Computed values

According to harmonic transition-state theory on rev-vdW-DF2, SiCl₄* dissociation to SiCl₃* + Cl* over Si-precovered, Si-terminated NiSi₂(111) (13.0 adatoms/nm²) (1.15 nm² cell) (remark: this method missed its lab check on clean surfaces' barriers; the surface itself rearranges; the saddle is mainly another motion than the bond's breaking) has a log10 of the reverse reaction rate per site in s⁻¹ at unit coverages and 300 °C of -0.7.
At the harmonic transition-state theory on RPBE//rev-vdW-DF2 level, the reaction CpH* → (Cp)* + H* on Al/Cu-terminated θ-CuAl2(101) shows a log10 of the reverse reaction rate per site in s⁻¹ at unit coverages and 300 °C of 6.7 and a log10 of the reactive sticking probability at 300 °C of -8.8.
At the harmonic transition-state theory on optB88-vdW//rev-vdW-DF2 level, the reaction MoCp(CO)2(NO)* + O* → MoCp(CO)(NO)* + CO2* on Mo(111) (remark: the same calculation in rev-vdW-DF2 missed its lab check on barriers; a much lower path may exist; the path's real top is probably higher; only an estimate, as no saddle converged) shows a log10 of the reverse reaction rate per site in s⁻¹ at unit coverages and 300 °C of -9.1.
According to harmonic transition-state theory on rev-vdW-DF2, the reaction Al(CH3CH(CH2)CH3)(EtCp)* → Al(CH3CH(CH2)CH3)* + (EtCp)* on Al-terminated NiAl(100) (remark: this method missed its lab check on barriers; no saddle, as the path falls straight to the products) has a log10 of the reverse reaction rate per site in s⁻¹ at unit coverages and 300 °C of 1.2.
According to harmonic transition-state theory on RPBE//rev-vdW-DF2, the reaction HfCpCl3* → Hf(cyclo[CCHCHCHCH])Cl3* + H* on Si-terminated HfSi(210) (axes b < c < a) (remark: an adsorbate's ring lies on the surface, and has nearly left its metal; the barrier may be too low, as DFT didn't follow the whole path) has a log10 of the reverse reaction rate per site in s⁻¹ at unit coverages and 300 °C of 10.5.
At the harmonic transition-state theory on optB88-vdW//rev-vdW-DF2 level, detachment of the C(CH₂CH₂)CHCHCHCH ring from Ir(cyclo[C(CH₂CH₂)CHCHCHCH])* on Ir(100), with both the ring and Ir remaining adsorbed (remark: the same calculation in rev-vdW-DF2 missed its lab check on barriers; the surface itself rearranges; the barrier may be far too high, as the path may not begin at the reactant's lowest pose; only an estimate, as no saddle converged) shows a log10 of the reverse reaction rate per site in s⁻¹ at unit coverages and 300 °C of 6.8.
According to harmonic transition-state theory on rev-vdW-DF2, the reaction Rh(CH2CHCHCH2)(Cp)* → Rh(CH2CHCHCH2)* + (Cp)* on Rh(100) (remark: this method missed its lab check on barriers; it probably has a faster way to split) has a log10 of the reverse reaction rate per site in s⁻¹ at unit coverages and 300 °C of -0.1 and a log10 of the reactive sticking probability at 300 °C of 0.0.
According to harmonic transition-state theory on RPBE//rev-vdW-DF2, the dissociation of adsorbed SiH₃CH₃ into adsorbed CH₃ and SiH₃ on Si-terminated NbSi₂(101̄2) with 16.3 preadsorbed F atoms per nm² (1.53 nm² cell) (remark: the surface itself rearranges; the layer rearranges into a higher form than its reference, and a lower one may exist; the layer has a lower arrangement that the search missed; may include a further rebuilding of the surface; a lower path, on which other bonds change too, may exist) has a log10 of the reverse reaction rate per site in s⁻¹ at unit coverages and 300 °C of -17.5.
According to harmonic transition-state theory on rev-vdW-DF2, the conversion of adsorbed HCHO to adsorbed HCO plus adsorbed hydrogen on Ru(0001) covered beforehand by 0.6 p-cymene per nm² (1.59 nm² cell, cymene: p-cymene) (remark: this method missed its lab check on clean surfaces' barriers; an adsorbed state may be short-lived) has a log10 of the reverse reaction rate per site in s⁻¹ at unit coverages and 300 °C of 9.1.
According to harmonic transition-state theory on RPBE//rev-vdW-DF2, the reaction AlH(CH3)2* → AlH(CH3)* + CH3* on Al-terminated RuAl(100) precovered with 1.9 PF3 per nm² (1.07 nm² cell) has a log10 of the reverse reaction rate per site in s⁻¹ at unit coverages and 300 °C of 7.8 and a log₁₀ of the reaction probability per gas-surface collision at 300 °C, without blocking by the layer of -1.4.
At the harmonic transition-state theory on rev-vdW-DF2 level, the reaction Zr(CH3CH(CH2)CH3)CpCl2* → Zr(CH3C(CH2)CH3)CpCl2* + H* on Al-terminated D023-ZrAl3(110) (remark: this method missed its lab check on barriers; a bond is so stretched that an adsorbate may be little more than its pieces; the barrier may be too low, as DFT didn't follow the whole path) shows a log10 of the reverse reaction rate per site in s⁻¹ at unit coverages and 300 °C of 10.5.
According to harmonic transition-state theory on rev-vdW-DF2, the reaction H2* → 2 H* on Si-terminated tetragonal WSi2(112) precovered with 9.6 H per nm² (1.24 nm² cell) (remark: this method missed its lab check on clean surfaces' barriers; the layer rearranges into a higher form than its reference, and a lower one may exist) has a log10 of the reverse reaction rate per site in s⁻¹ at unit coverages and 300 °C of 2.0.
At the harmonic transition-state theory on optB88-vdW//rev-vdW-DF2 level, TaI(ads) → Ta(ads) + I(ads) on TaSi₂(101̄2) (Si termination) with 15.7 Si nm⁻² preadsorbed (1.53 nm² cell) (remark: the same calculation in rev-vdW-DF2 missed its lab check on clean surfaces' barriers; the surface itself rearranges; the layer rearranges into a lower form than its reference; an adsorbed state may be short-lived; counts from the reactant's rearranged layer; the top may be too high, as its layer is in a higher form than the reactant's; the layer is metastable) shows a log10 of the reverse reaction rate per site in s⁻¹ at unit coverages and 300 °C of 9.0.
According to harmonic transition-state theory on rev-vdW-DF2, the reaction Ti(CH3)2Cp2* → Ti(cyclo[CCHCHCHCH])(CH3)2(Cp)* + H* on Si/Ti-terminated Ti5Si3(0001) (remark: this method missed its lab check on barriers; the program warned about an electronic state; an adsorbate's ring lies on the surface, and has nearly left its metal; the barrier may be too low, as DFT didn't follow the whole path) has a log10 of the reverse reaction rate per site in s⁻¹ at unit coverages and 300 °C of -4.8.
At the harmonic transition-state theory on RPBE//rev-vdW-DF2 level, the transfer of CH₃ from adsorbed Si(CH₃)₃(OC(CH₃)(CHC(CH₃)(O))) to the Ni(111) surface to leave adsorbed Si(CH₃)₂(OC(CH₃)(CHC(CH₃)(O))) shows a log10 of the reverse reaction rate per site in s⁻¹ at unit coverages and 300 °C of -0.4 and a log10 of the reactive sticking probability at 300 °C of -27.7.
At the harmonic transition-state theory on r2SCAN+rVV10//rev-vdW-DF2 level, the SiH₂I₂* → SiH₂I* + I* step on Ni-terminated δ-Ni₂Si(100), indexed with b < a < c, at an Cl precoverage of 5.7 nm⁻² (1.05 nm² cell) (remark: the same calculation in rev-vdW-DF2 missed its lab check on clean surfaces' barriers) shows a log10 of the reverse reaction rate per site in s⁻¹ at unit coverages and 300 °C of -1.8 and a log₁₀ of the reaction probability per gas-surface collision at 300 °C, without blocking by the layer of 0.0.
At the harmonic transition-state theory on optB88-vdW//rev-vdW-DF2 level, I transfer to the surface, SiI₃OC(CH₃)(CHC(CH₃)(O))* → SiI₂OC(CH₃)(CHC(CH₃)(O))* + I*, on Co/Si-terminated CoSi₂(110) (remark: the same calculation in rev-vdW-DF2 missed its lab check on barriers; the saddle has no imaginary mode on a rigid slab) shows a log10 of the reverse reaction rate per site in s⁻¹ at unit coverages and 300 °C of -1.7 and a log10 of the reactive sticking probability at 300 °C of 0.0.
At the harmonic transition-state theory on r2SCAN+rVV10//rev-vdW-DF2 level, cyclo[C(CH₃)(NCH₃)N(CH₃)SiH]* → cyclo[C(CH₃)(NCH₃)N(CH₃)Si]* + H* on the Ni/Si-terminated NiSi(010) surface (axes b < a < c) (remark: the same calculation in rev-vdW-DF2 missed its lab check on barriers; a bond is so stretched that an adsorbate may be little more than its pieces; only an estimate, as no saddle converged) shows a log10 of the reverse reaction rate per site in s⁻¹ at unit coverages and 300 °C of 8.9.
At the harmonic transition-state theory on optB88-vdW//rev-vdW-DF2 level, cleavage of CHC* into C2* and H* on CsCl-structured RuSi(110) with Ru/Si termination and 14.4 preadsorbed Si per nm² (0.97 nm² cell) (remark: the same calculation in rev-vdW-DF2 missed its lab check on clean surfaces' barriers; the surface itself rearranges; the barrier may be too high, as the path starts above the reactants' lowest state) shows a log10 of the reverse reaction rate per site in s⁻¹ at unit coverages and 300 °C of 2.3.
At the harmonic transition-state theory on rev-vdW-DF2 level, the elementary step AlH(CH₃)₂* → AlH(CH₃)* + CH₃* on the Al/Sc termination of Al₃Sc(111) in the presence of 10.3 preadsorbed Sc atoms/nm² (1.16 nm² cell) (remark: this method missed its lab check on clean surfaces' barriers; an adsorbed state may be short-lived; the program warned about an electronic state; further bonds break past the saddle) shows a log10 of the reverse reaction rate per site in s⁻¹ at unit coverages and 300 °C of 9.9.
At the harmonic transition-state theory on RPBE//rev-vdW-DF2 level, the reaction Sc(N(CH3)2)2* + H* → Sc(N(CH3)2)* + HN(CH3)2* on Sc/Si-terminated ScSi(010) (axes c < a < b) (remark: the saddle is only one stage's, and another may be higher; DFT didn't follow the whole path) shows a log10 of the reverse reaction rate per site in s⁻¹ at unit coverages and 300 °C of 12.6.
At the harmonic transition-state theory on r2SCAN+rVV10//rev-vdW-DF2 level, the reaction Ti(C2H5)CpCl2* → TiCpCl2* + C2H5* on Al-terminated Al3Ti(110) (remark: the same calculation in rev-vdW-DF2 missed its lab check on barriers; may include the slab's own magnetism; no saddle was found on the path) shows a log10 of the reverse reaction rate per site in s⁻¹ at unit coverages and 300 °C of 2.7.
At the harmonic transition-state theory on r2SCAN+rVV10//rev-vdW-DF2 level, SiH₂Cl₂* dissociation into SiHCl₂* and H* on Si-terminated Mo₃Si(110) with 8.9 preadsorbed Cl atoms per nm² (1.35 nm² cell) (remark: the same calculation in rev-vdW-DF2 missed its lab check on clean surfaces' barriers; the layer rearranges into a higher form than its reference, and a lower one may exist; the barrier may be too low, as DFT didn't follow the whole path) shows a log10 of the reverse reaction rate per site in s⁻¹ at unit coverages and 300 °C of 1.9.
At the harmonic transition-state theory on rev-vdW-DF2 level, Al(CH₃)₃* → Al(CH₃)₂* + CH₃* on the (110) face of IrAl, Al/Ir-terminated, with 9.8 F nm⁻² preadsorbed (1.02 nm² cell) (remark: this method missed its lab check on clean surfaces' barriers; the surface itself rearranges; an adsorbed state may be short-lived; the layer rearranges into a higher form than its reference, and a lower one may exist; the layer has a lower arrangement that the search missed; the search may have missed a lower arrangement of the layer; may include a further rebuilding of the surface; an earlier saddle may be higher) shows a log10 of the reverse reaction rate per site in s⁻¹ at unit coverages and 300 °C of 5.1.